{"compound": "ordered Hf0.5Zr0.5Ta0.75Nb0.25Sn", "space_group": "C2, No. 5", "method": "PBEsol+DMFT", "largest long-lived d-shell local moment in the paramagnetic state [μ_B]": 0.087, "max. d-shell μ_inst [μ_B]": 1.699, "quasiparticle mass enhancement factor m*/mb": 1.012}